Simulation summary

According to MS0, Cd substituting for Ga in tetragonal MgGa₂SiN₄ (I-42m) (site fraction 1/10) has a net spin moment of the cell of 1 μB and a largest spin moment on one atom of 0.133 μB.

At the DFT-PBEsol level, Ba substituting for Rb in trigonal Rb₂LiCrBr₆ (P-3m1) (site fraction 1/6) shows a net spin moment of the cell of 10 μB and a largest spin moment on one atom of 3.109 μB.

At the WC level, the neutral Sc vacancy (site 3 of 4) in monoclinic ordered Sc₂Hf₀.₅Ti₀.₅O₅ (Cm) (simulation box of 48 atoms) shows a net spin moment of the cell of 3 μB and a largest spin moment on one atom of 0.665 μB.

According to AM05, Te substituting for Nb in trigonal lithium metaniobate (7.14% Te doping) has a net spin moment of the cell of 0.999 μB and a largest spin moment on one atom of 0.189 μB.

At the HLE17 level, the neutral Mo vacancy (site 4 of 4) in orthorhombic ordered MoS₀.₅Se₁.₅ (Pmm2) (simulation box of 48 atoms) shows a net spin moment of the cell of 4.008 μB and a largest spin moment on one atom of 0.485 μB.

According to DFT-PBEsol, Ru substituting for Mo in scheelite-type BaMoO4 (I41/a) (1 in 8) has a net spin moment of the cell of 2 μB and a largest spin moment on one atom of 0.861 μB.

According to DFT-PBEsol, Rh substituting for Mg in cubic magnesium dioxide (MgO₂) (Pa-3) (site fraction 1/8) has a net spin moment of the cell of 1 μB and a largest spin moment on one atom of 0.438 μB.

According to MGGAC, Te substituting for Cl in tetragonal LiAgCl₂ (P-4m2) (site fraction 1/16) has a net spin moment of the cell of 0.998 μB and a largest spin moment on one atom of 0.392 μB.

At the DFT-r2SCAN level, Eu substituting for Al (site 2 of 3) in rhombohedral ordered Ga₀.₆₂₅Al₀.₃₇₅N (R3m) (11.1% Eu doping) shows a net spin moment of the cell of 6 μB and a largest spin moment on one atom of 6.045 μB.

At the HISS level, a neutral H interstitial in FeZnSnO4 (Imma) (28-atom cell) shows a net spin moment of the cell of 16.19 μB and a largest spin moment on one atom of 3.626 μB.

At the HISS level, Ni substituting for Ga in tetragonal Ga₂Se₂Te (I4₁md) (site fraction 1/16) shows a net spin moment of the cell of 1 μB and a largest spin moment on one atom of 1.497 μB.

At the rVV10 level, a neutral Cu vacancy in CuI2O6 (P21/m) (36-atom cell) shows a net spin moment of the cell of 1 μB and a largest spin moment on one atom of 0.669 μB.